LAK ΔSCF on r2SCAN geometries predicts that an O atom (neighbours Ga at 1.85 Å (which has 4 O), Zn at 2.04 Å (5 O), In at 2.22 Å (5 O), Zn at 2.37 Å (5 O); 3.62 Å from the defect) at an O vacancy holding one H (charge -1; as H on metal; the missing O was bonded to 3 In and 1 Zn; nearest metals Zn at 1.7 Å, In at 2.0 Å, In at 2.3 Å, In at 2.3 Å and Zn at 3.0 Å) in InGaZnO₄ (amorphous) (remark: not checked against measurements; a learned potential made the glass; it may ionize in a larger cell; metals trap two of the electrons, and in HSE06 such forms are almost never as stable as charge +1; without the cell's charged background, about 0.2 eV higher per unit of positive charge) has an O 1s XPS binding energy shift vs. the mean over O atoms in the defect-free film of -0.61 eV.